* the gas-phase ligand exchange RhF6 + AlCl3 → RhClF5 + AlCl2F: ωB97M-V//ωB97X-D3(BJ) (remark: not checked against measurements; a lower saddle may exist) transition-state enthalpy at 298 K (relative to the separated reactants, quartet path, step 1 of 2) -253.1 kJ/mol
* gas-phase ligand exchange Ir(Me-amd)(CO)2 + BH3 → IrH(CO)2 + BH2N(C(CH3)(NCH3))(CH3), Me-amd: N,N'-dimethylacetamidinate: r2SCAN-D4//ωB97X-D3(BJ) (remark: not checked against measurements) ΔHTS (298 K, singlet, step 2 of 2, vs. separated reactants) -164.6 kJ/mol
* gas-phase protolysis Pt(MeCp)(CH3)3 + HI → Pt(MeCp)(CH3)2I + CH4: r2SCAN-D4//ωB97X-D3(BJ) (remark: the same calculation in ωB97M-V missed its lab check on activation energies) ΔHTS (298 K, singlet, step 2 of 2, vs. separated reactants) 61.9 kJ/mol
* reaction of IrCl₃ with SiH₄ to form Ir(SiH₃)Cl₂ and HCl in the gas phase: CCSD(T)//ωB97X-D3(BJ) (remark: not checked against measurements; a large T1 diagnostic; strong spin-orbit coupling is left out; its basis overbinds saddles with such heavy atoms, so the barrier is probably too low) relative enthalpy of the triplet transition state for step 2 of 2 at 298 K (separated reactants = 0) -50.3 kJ/mol
* gas-phase activation of CH₄ by Ir(acac)(CO) to give the oxidative-addition product IrH(acac)(CH₃)(CO), acac: acetylacetonate: PBE0-D3(BJ)//ωB97X-D3(BJ) (remark: the same calculation in ωB97M-V missed its lab check on activation energies) ΔHTS (298 K, singlet, step 2 of 2, vs. separated reactants) -91.7 kJ/mol
* gas-phase reaction SiCl(CH3)3 + Si(NH2)(OSiH3)3 → Si(CH3)3(NHSi(OSiH3)3) + HCl, second reactant: a molecular model of an amino group on oxide; surface modeled: silicon oxynitride: ωB97M-V//ωB97X-D3(BJ) (remark: not checked against measurements) ΔHTS (298 K, singlet, step 1 of 2, vs. separated reactants) 72.8 kJ/mol
* the gas-phase ligand exchange IrCp(CO)2 + Al(CH3)3 → Ir(CH3)(CO)2 + Al(CH3)2Cp: PBE0-D3(BJ)//ωB97X-D3(BJ) (remark: not checked against measurements; one step's saddle wasn't found in DFT) ΔHTS (298 K, singlet, step 1 of 2, vs. separated reactants) 96.3 kJ/mol
* gas-phase oxidative addition of N₂H₄ to Pt(CH₃)₂ to form Pt(CH₃)₂(NH₂)₂: PBE0-D3(BJ)//ωB97X-D3(BJ) (remark: the same calculation in ωB97M-V missed its lab check on activation energies; spin-contaminated) ΔHTS (298 K, singlet, step 2 of 2, vs. separated reactants) 49.6 kJ/mol